Calculated properties

Calculations on monoclinic As2SeS2 in No. 14 with r2SCAN+rVV10 (remark: without LO-TO splitting) yield a highest zone-center phonon of 372 cm-1.
With r2SCAN+SOC, we obtain for holes in triclinic Ge4Se3S in No. 2 (remark: The undoped crystal's own electrons and holes change the coefficient by 10 μV/K or more up to 10¹⁸ per cm³ at 900 K, and the second set's often at heavier doping and lower temperature too. Those values hang on the gap, and on giving electrons and holes the same relaxation time. r2SCAN usually makes a gap too narrow. HSE06 gives these bands a gap of 1.43 eV) a highest power factor over relaxation time (300 K) of 11 ×10¹⁰ W/(m K² s), a highest power factor over relaxation time (600 K) of 30 ×10¹⁰ W/(m K² s) and a highest power factor over relaxation time (900 K) of 48 ×10¹⁰ W/(m K² s).
Calculations on Ca2IrAl3 in P63/mmc with PBEsol+SOC yield a plasma energy (a) of 3.1 eV and a plasma energy (c) of 2.8 eV.
Calculations on monoclinic BaVO2(PO4) in No. 14 with r2SCAN yield a rms displacement along one axis at 0 K (Ba) of 0.039 Å, a rms displacement along one axis at 0 K (V) of 0.039 Å, a rms displacement along one axis at 0 K (P) of 0.042 Å and a rms displacement along one axis at 0 K (O) of 0.060 Å.
With HSE06+SOC, we obtain for electrons in tetragonal Ba2SeO5 in No. 107 a Seebeck coefficient at 300 K (doping 1e+18 per cm³) of -435 μV/K, a Seebeck coefficient at 300 K (doping 1e+19 per cm³) of -242 μV/K, a Seebeck coefficient at 300 K (doping 1e+20 per cm³) of -86 μV/K and a Seebeck coefficient at 300 K (doping 1e+21 per cm³) of -22 μV/K.
Calculations on TiF4 in Pnma with r2SCAN+rVV10 yield a mean phonon frequency (Ti) of 357 cm-1 and a mean phonon frequency (F) of 303 cm-1.
Calculations on monoclinic C14H14CdN4S2 in No. 14 with r2SCAN+rVV10 yield a mean on site force constant (Cd) of 105 N/m, a mean on site force constant (C) of 799 N/m, a mean on site force constant (N) of 612 N/m, a mean on site force constant (H) of 227 N/m and a mean on site force constant (S) of 224 N/m.
Experiment gives Mg2TiO4 (Fd-3m) a formation enthalpy of -2164 kJ/mol (298 K). With r2SCAN, we obtain for normal spinel Mg2TiO4 a formation energy of -3.16 eV/atom.